Computed values

compound, space group, case, theory, remark, ionization potential (IP) [eV]
Na3Ga3Te2O12, Ia-3d, (110) surface, r2SCAN meta-GGA, -, 4.41
La3CuSiSe7, No. 173, (10-10) slab, r2SCAN meta-GGA, -, 5.38
LiNdGeO4, No. 60, (001) slab, r2SCAN meta-GGA, 4f levels left out, 7.35
SrAg2O2 (strontium silver oxide), No. 141, (100) slab, r2SCAN meta-GGA, -, 4.19
CaYScO4, Pnma, (001) surface, r2SCAN meta-GGA, -, 5.93
güggenite (Cu2MgO3), -, (001) slab, r2SCAN meta-GGA, -, 3.71
Ca2ZnAsN, No. 123, (101) slab, r2SCAN meta-GGA, -, 3.00
cuprous chromite, No. 166, (01-12) slab, r2SCAN+U, -, 5.15
ordered Hg0.25Cd0.75O, No. 31, (010) slab, r2SCAN meta-GGA, -, 5.93
Ba3AlO5 (barium aluminum oxide), No. 62, (011) slab, r2SCAN meta-GGA, -, 3.83
BaTm2O4, Cmcm, (130) surface, r2SCAN meta-GGA, 4f levels left out, 4.14
Ba3Hf2Se7, I4/mmm, (001) surface, r2SCAN meta-GGA, -, 4.43